First-principles data

The complex formed by scandium at the hafnium position and copper at an interstitial site in monoclinic HfO2 (total spin moment of 0 μB in the +2 charge state and 1 μB in the +1 charge state) was studied in DD-r2SCAN + one-dimensional multiphonon theory with HSE06 coupling (remark: the host also self-traps holes; such values missed their lab check badly, and real capture can be far faster), where its direct multiphonon capture cross-section at 300 K (hole capture at charge +1) equals 2.3e-17 cm². The complex formed by fluorine at the oxygen position and tungsten at the indium position in ZnGaInO4 in #10 (ordered cations, In site: 6 O, ⟨d⟩ = 2.19 Å, O site: 1 Ga + 3 In, ⟨d⟩ = 2.15 Å, M = 1 μB (q = +3) and 2 μB (q = +2)) was studied in HSE06 + one-dimensional multiphonon theory (remark: the pair isn't bound at some charges; from an extrapolated curve; other routes probably dominate; such values missed their lab check badly, and real capture can be far faster), where its direct multiphonon capture cross-section at 300 K (electron capture at charge +3) equals 1.3e-16 cm², its direct multiphonon capture cross-section at 150 K (electron capture at charge +3) equals 1.1e-16 cm², its direct multiphonon capture cross-section at 450 K (electron capture at charge +3) equals 1.3e-16 cm², its direct multiphonon capture coefficient at 300 K (electron capture at charge +3) equals 3.1e-09 cm³/s and its activation energy of the capture cross-section near 300 K (electron capture at charge +3) equals 0.00 eV. Within HSE06 + one-dimensional multiphonon theory, molybdenum at the aluminum position in α-Al2O3 (total spin moment of 1 μB in the -2 charge state and 0 μB in the -3 charge state) (remark: depends on where the coupling is taken; such values missed their lab check badly, and real capture can be far faster) is found to have a direct multiphonon capture cross-section at 300 K (electron capture at charge -2) of 2.4e-24 cm², a direct multiphonon capture cross-section at 450 K (electron capture at charge -2) of 1.8e-23 cm², a direct multiphonon capture coefficient at 300 K (electron capture at charge -2) of 4.4e-17 cm³/s and an activation energy of the capture cross-section near 300 K (electron capture at charge -2) of 0.13 eV. S on C's site next to a vacancy of C in 4H-SiC in P63mc (on the hexagonal site of C and the quasi-cubic site of C, net spin 0 μB at charge +2 and 1 μB at charge +1) was studied in r2SCAN + one-dimensional multiphonon theory with HSE06 coupling (remark: such values missed their lab check badly, and real capture can be far faster), where its direct multiphonon capture cross-section at 300 K (hole capture at charge +1) equals 3.8e-18 cm². Within DD-r2SCAN + one-dimensional multiphonon theory with HSE06 coupling, the complex formed by magnesium at the gallium position and zinc at the gallium position in wurtzite GaN (total spin moment of 1 μB in the -1 charge state and 0 μB in the -2 charge state) (remark: the pair isn't bound at some charges; from an extrapolated curve; other routes probably dominate; such values missed their lab check badly, and real capture can be far faster) is found to have a direct multiphonon capture cross-section at 300 K (hole capture at charge -2) of 2.7e-16 cm². Carbon at an interstitial site in monoclinic ZrO2 in #14 (spin magnetic moments of 1 and 0 μB in charge states +3 and +2, respectively, metastable in charge state +2) was studied in DD-r2SCAN + one-dimensional multiphonon theory with HSE06 coupling (remark: one charge is never the lowest (negative U); other routes probably dominate; such values missed their lab check badly, and real capture can be far faster), where its direct multiphonon capture cross-section at 300 K (electron capture at charge +3) equals 4.1e-16 cm². Within HISS + one-dimensional multiphonon theory with HSE06 coupling, the complex formed by substitutional carbon and substitutional nitrogen in Si-I (total spin moment of 1 μB in the 0 charge state and 0 μB in the -1 charge state) (remark: from an extrapolated curve; other routes probably dominate; such values missed their lab check badly, and real capture can be far faster) is found to have a direct multiphonon capture cross-section at 300 K (hole capture at charge -1) of 1.1e-19 cm². Manganese at the indium position in c-In2O3 (In site, CN = 6 (O), d_avg = 2.19 Å, M = 3 μB (q = +1), 4 μB (q = 0), metastable at q = +1) was studied in r2SCAN + one-dimensional multiphonon theory with HSE06 coupling (remark: the host also self-traps holes; from an extrapolated curve; such values missed their lab check badly, and real capture can be far faster), where its direct multiphonon capture cross-section at 300 K (hole capture at charge 0) equals 5.7e-16 cm².